DFT results

ordered Mg0.5Cd0.5Y3Al2 (#123) by DFT (PBEsol) → heat of formation -0.4 eV per atom
Sb2Se (#12) by r2SCAN meta-GGA (remark: doubtful: it includes the strain energy of another functional's geometry) → heat of formation 0.0 eV per atom
Ba3SiO (Pm-3m) by MACE-MPA-0 (machine-learned potential) → heat of formation -1.2 eV per atom
Pb2SeS3 (Pma2) by r2SCAN meta-GGA → heat of formation -0.4 eV per atom
Cd5Al2 (C2/c) by r2SCAN meta-GGA → heat of formation 0.2 eV per atom
SrLa2Te2F4 (#139) by r2SCAN meta-GGA → heat of formation -3.4 eV per atom
HoY2O4I (#123) by mBEEF (remark: doubtful: it includes the strain energy of another functional's geometry) → heat of formation -3.4 eV per atom
Ti3Co3GeSi2 (P-6) by PET-OMat-S (machine-learned potential) → heat of formation -0.7 eV per atom
K2NbRuO6 (Fm-3m) by MACE-MPA-0 (machine-learned potential) → heat of formation -2.0 eV per atom
Ni2HfGe2 (I4/mmm) by MS2 (remark: doubtful: it includes the strain energy of another functional's geometry) → heat of formation -0.5 eV per atom
Ti3SiGe (#63) by optPBE-vdW → heat of formation -0.4 eV per atom
NbPt3 (#221) by RPA@r2SCAN → heat of formation -0.6 eV per atom